Simulation summary

formula; case; theory; remark; initial-state O 1s core-level shift (CLS) from the mean O binding energy in the defect-free film [eV]; O 1s binding energy shift in the initial-state approximation, relative to the same atom without the defect [eV]
a-InGaZnO₄; "O atom (bonded to 1 In, 1 Ga and 1 Zn; to 3 In, 1 Ga and 1 Zn without the defect; 2.39 Å from the defect) at an O vacancy (charge +2; the missing O was bonded to 2 In and 1 Zn; nearest metals Zn at 2.1 Å, In at 2.2 Å, In at 2.4 Å, Ga at 3.1 Å and Ga at 3.4 Å)"; DFT (r2SCAN); "not checked against measurements; a learned potential made the glass; without the cell's charged background, about 0.2 eV higher per unit of positive charge; with the core hole its sign may differ"; 0.75; 0.65